ScIn2AlO6 (scandium indium aluminum oxide) in #12, N_O (3-fold site), 1 in 24 by HSE06 hybrid DFT → substitutional energy 4.7 eV